compound & space group & case & functional & result \\
\hline
tetragonal Ag$_{8}$In & I4/mmm & (301) slab, Ag$_{8}$In-terminated, with Ag$_{8}$In beneath & r²SCAN & outward displacement of the outermost Ag atoms relative to the slab centre -0.05 Å; outward displacement of the outermost In atoms relative to the slab centre 0.21 Å \\
tetragonal Hf$_{2}$Pd & I4/mmm & (001) slab, terminated by half a plane of Pd, with Hf beneath & r²SCAN & outward displacement of the outermost Pd atoms relative to the slab centre -0.30 Å \\
cubic HoB$_{6}$ (holmium hexaboride) & Pm$\bar{3}$m & (111) slab, terminated by 3 B, with Ho beneath & r²SCAN & outward displacement of the outermost B atoms relative to the slab centre -0.11 Å \\
CaMg2N2 & P-3m1 & (10-12) surface, ending in half a plane of Ca over Mg & r²SCAN & outward displacement of the outermost Ca atoms relative to the slab centre -0.06 Å \\
TbAsSe & Pnma & (100) surface, ending in Se over Tb & r²SCAN & outward displacement of the outermost Se atoms relative to the slab centre 0.09 Å \\
cubic PdSb$_{2}$ (palladium diantimonide) & Pa$\bar{3}$ & (111) slab, terminated by 3 Sb, with Sb beneath & r²SCAN & outward displacement of the outermost Sb atoms relative to the slab centre -0.34 Å \\
ilmenite-type magnesium metagermanate & - & (0001) slab, Mg-terminated, with 3 O beneath & r²SCAN & outward displacement of the outermost Mg atoms relative to the slab centre -0.51 Å \\
TiCr2AlC2 & P63/mmc & (10-12) surface, ending in Cr over half a plane of Al2C2, Cr, C and 2 Ti & r²SCAN & outward displacement of the outermost Cr atoms relative to the slab centre -0.28 Å \\
monoclinic TaS$_{5}$ & P2$_{1}$/m & (001) slab, terminated by 2 S, with S beneath & r²SCAN+rVV10 & outward displacement of the outermost S atoms relative to the slab centre 0.01 Å \\
melilite-type Ba$_{2}$CoGe$_{2}$O$_{7}$ & - & (100) slab, O-terminated, with Ba beneath & r²SCAN+U & outward displacement of the outermost O atoms relative to the slab centre -0.16 Å \\
PbTe3 & P4/nmm & (110) surface, ending in PbTe3 over PbTe3 & r²SCAN+rVV10 & outward displacement of the outermost Pb atoms relative to the slab centre -0.12 Å \\
trigonal ordered W$_{0.5}$Mo$_{0.5}$Se$_{2}$ & P$\bar{3}$m1 & (0001) slab, Se-terminated, with W, Se, Se and Mo beneath & r²SCAN+rVV10 & outward displacement of the outermost Se atoms relative to the slab centre 0.00 Å \\
CaPtSi & Pnma & (001) surface, ending in Ca over Pt & r²SCAN & outward displacement of the outermost Ca atoms relative to the slab centre -0.13 Å \\
La3Ni4Al2 & C2/m & (010) surface, ending in La3Ni4Al2 over La3Ni4Al2 & r²SCAN & outward displacement of the outermost La atoms relative to the slab centre 0.16 Å; outward displacement of the outermost Al atoms relative to the slab centre -0.04 Å \\
monoclinic AgHgAsS$_{3}$ & Cc & (010) slab, S-terminated, with Hg beneath & r²SCAN & outward displacement of the outermost S atoms relative to the slab centre 0.03 Å \\
YMo6Se8 & R-3 & (01-12) surface, ending in Se over half a plane of Se and Mo & r²SCAN & outward displacement of the outermost Se atoms relative to the slab centre 0.14 Å \\
cubic Y$_{6}$In$_{2}$N & Fm$\bar{3}$m & (110) slab, terminated by half a plane of Y, with half a plane of Y and Y$_{2}$In$_{2}$N beneath & r²SCAN & outward displacement of the outermost Y atoms relative to the slab centre -0.31 Å \\
melilite-type Sr$_{2}$MnGe$_{2}$O$_{7}$ & - & (101) slab, terminated by O (out of GeO$_{2}$), with Sr, O, GeO (out of GeO$_{2}$) and O beneath & r²SCAN+U & outward displacement of the outermost O atoms relative to the slab centre 0.00 Å \\
orthorhombic Ba$_{2}$ZnS$_{3}$ & Pnma & (100) slab, Zn-terminated, with S beneath & r²SCAN+rVV10 & outward displacement of the outermost Zn atoms relative to the slab centre -0.41 Å \\
orthorhombic Ca$_{2}$ZrS$_{4}$ & Pbam & (010) slab, S-terminated, with Ca beneath & r²SCAN & outward displacement of the outermost S atoms relative to the slab centre -0.10 Å \\
orthorhombic Cu$_{2}$MnGeS$_{4}$ & Pmn2$_{1}$ & (010) slab, terminated by 2 S, with 2 Cu beneath & r²SCAN & outward displacement of the outermost S atoms relative to the slab centre 0.06 Å \\
orthorhombic CsCu$_{5}$Se$_{3}$ & Pmma & (001) slab, Cs-terminated, with 2 Se beneath & r²SCAN & outward displacement of the outermost Cs atoms relative to the slab centre -0.45 Å \\
full-Heusler YPd$_{2}$Sn & - & (110) slab, YPd$_{2}$Sn-terminated, with YPd$_{2}$Sn beneath & r²SCAN & outward displacement of the outermost Y atoms relative to the slab centre 0.23 Å; outward displacement of the outermost Pd atoms relative to the slab centre -0.13 Å; outward displacement of the outermost Sn atoms relative to the slab centre 0.02 Å \\
monoclinic Zr$_{4}$Co$_{2}$In$_{4}$Sn & P2/m & (001) slab, terminated by half a plane of Sn, with ZrIn beneath & r²SCAN & outward displacement of the outermost Sn atoms relative to the slab centre -0.01 Å \\
tetragonal Y$_{3}$Co$_{4}$B$_{4}$N$_{3}$ & I4/mmm & (001) slab, N-terminated, with Y beneath & r²SCAN & outward displacement of the outermost N atoms relative to the slab centre 0.00 Å \\
tetragonal Ca$_{3}$ZnO$_{4}$ & P4/mmm & (111) slab, terminated by half a plane of CaO, with CaO and ZnO beneath & r²SCAN & outward displacement of the outermost Ca atoms relative to the slab centre 0.07 Å; outward displacement of the outermost O atoms relative to the slab centre 0.06 Å \\
GdAl & Cmcm & (110) surface, ending in half a plane of Gd over half a plane of Gd and Al & r²SCAN & outward displacement of the outermost Gd atoms relative to the slab centre -0.22 Å \\
HfTi2C2 & R-3m & (10-11) surface, ending in half a plane of Hf over Ti & r²SCAN & outward displacement of the outermost Hf atoms relative to the slab centre -0.14 Å \\
rhombohedral GaS (gallium(II) sulfide) & R$\bar{3}$m & (0001) slab, S-terminated, with Ga beneath & r²SCAN+rVV10 & outward displacement of the outermost S atoms relative to the slab centre 0.00 Å \\
cubic SmTl$_{3}$ & Pm$\bar{3}$m & (111) slab, SmTl$_{3}$-terminated, with SmTl$_{3}$ beneath & r²SCAN & outward displacement of the outermost Sm atoms relative to the slab centre -0.19 Å; outward displacement of the outermost Tl atoms relative to the slab centre 0.21 Å \\
monoclinic HfS$_{3}$ (hafnium trisulfide) & P2$_{1}$/m & (10$\bar{1}$) slab, terminated by half a plane of S, with Hf, half a plane of S and S beneath & r²SCAN+rVV10 & outward displacement of the outermost S atoms relative to the slab centre 0.00 Å \\
Lu2TiO5 & Pnma & (101) surface, ending in O over Ti, Lu, O, 2 O, O, O, Ti, Lu, LuO and O & r²SCAN & outward displacement of the outermost O atoms relative to the slab centre -0.40 Å \\